DFT results

compound	space group	functional	result
AgCsF6Se	P312	DFT-PBEsol	elastic stiffness constant C33 20.46 GPa; elastic stiffness constant C44 8.58 GPa; Poisson's ratio (Voigt–Reuss–Hill average) 0.370; isotropic aggregate VP 2.781 km/s; speed of sound (shear waves, polycrystal) 1.262 km/s; Debye temperature ΘD from the average sound velocity 153.2 K
Al8CoNb2	P4/mmm	DFT-PBEsol	elastic stiffness constant C33 231.4 GPa; elastic stiffness constant C44 85.51 GPa; Poisson's ratio (Voigt–Reuss–Hill average) 0.256; isotropic aggregate VP 7.158 km/s; speed of sound (shear waves, polycrystal) 4.099 km/s; Debye temperature ΘD from the average sound velocity 546.4 K
GeSiSn2	P3m1	DFT-PBEsol	elastic stiffness constant C33 119.0 GPa; elastic stiffness constant C44 25.54 GPa; Poisson's ratio (Voigt–Reuss–Hill average) 0.291; calculated Vickers hardness (empirical relation) 4.014 GPa; isotropic aggregate VP 4.215 km/s; speed of sound (shear waves, polycrystal) 2.289 km/s
BiCa2HgN	P4/mmm	DFT-PBEsol	elastic stiffness constant C33 98.75 GPa; elastic stiffness constant C44 38.79 GPa; Poisson's ratio (Voigt–Reuss–Hill average) 0.275; isotropic aggregate VP 3.765 km/s; speed of sound (shear waves, polycrystal) 2.097 km/s; Debye temperature ΘD from the average sound velocity 249.2 K
Na2AgCuTe2	P-6m2	DFT-PBEsol	elastic stiffness constant C33 23.99 GPa; elastic stiffness constant C44 9.72 GPa; Poisson's ratio (Voigt–Reuss–Hill average) 0.294; isotropic aggregate VP 3.193 km/s; speed of sound (shear waves, polycrystal) 1.726 km/s; Debye temperature ΘD from the average sound velocity 196.9 K
AlAuNi2	P4/mmm	DFT-HSE06	elastic stiffness constant C33 256.7 GPa; elastic stiffness constant C44 124.8 GPa; Poisson's ratio (Voigt–Reuss–Hill average) 0.293; isotropic aggregate VP 5.198 km/s; speed of sound (shear waves, polycrystal) 2.813 km/s; Debye temperature ΘD from the average sound velocity 400.2 K
AlGaZr6	P-6m2	DFT-PBEsol	elastic stiffness constant C33 187.1 GPa; elastic stiffness constant C44 51.14 GPa; Poisson's ratio (Voigt–Reuss–Hill average) 0.316; isotropic aggregate VP 5.014 km/s; speed of sound (shear waves, polycrystal) 2.602 km/s; Debye temperature ΘD from the average sound velocity 318.7 K
BaRh2Mg3	P6/mmm	DFT-PBEsol	elastic stiffness constant C33 103.2 GPa; elastic stiffness constant C44 41.55 GPa; Poisson's ratio (Voigt–Reuss–Hill average) 0.318; isotropic aggregate VP 4.242 km/s; speed of sound (shear waves, polycrystal) 2.190 km/s; Debye temperature ΘD from the average sound velocity 262.4 K
Y3PtNi2	P4/mmm	DFT-PBEsol	elastic stiffness constant C33 163.7 GPa; elastic stiffness constant C44 34.67 GPa; Poisson's ratio (Voigt–Reuss–Hill average) 0.331; isotropic aggregate VP 4.294 km/s; speed of sound (shear waves, polycrystal) 2.159 km/s; Debye temperature ΘD from the average sound velocity 268.9 K
BaAgSn	P63/mmc	r2SCAN+SOC	elastic stiffness constant C33 44.07 GPa; elastic stiffness constant C44 16.56 GPa; Poisson's ratio (Voigt–Reuss–Hill average) 0.340; isotropic aggregate VP 3.081 km/s; speed of sound (shear waves, polycrystal) 1.517 km/s; Debye temperature ΘD from the average sound velocity 158.2 K
KLi2NaSe2	P4mm	DFT-PBEsol	elastic stiffness constant C33 36.31 GPa; elastic stiffness constant C44 12.93 GPa; median photon energy hν for optical transitions 5.700 eV; Poisson's ratio (Voigt–Reuss–Hill average) 0.270; isotropic aggregate VP 4.055 km/s; speed of sound (shear waves, polycrystal) 2.275 km/s
As2Cs3Li3	R-3m	DFT-PBEsol	elastic stiffness constant C33 24.94 GPa; elastic stiffness constant C44 8.23 GPa; Poisson's ratio (Voigt–Reuss–Hill average) 0.342; isotropic aggregate VP 2.516 km/s; speed of sound (shear waves, polycrystal) 1.234 km/s; Debye temperature ΘD from the average sound velocity 128.9 K